Task: estimate the HSE12 result for CuIn3P2S2 (P-4m2).
Answer: computed bandgap 1.42 eV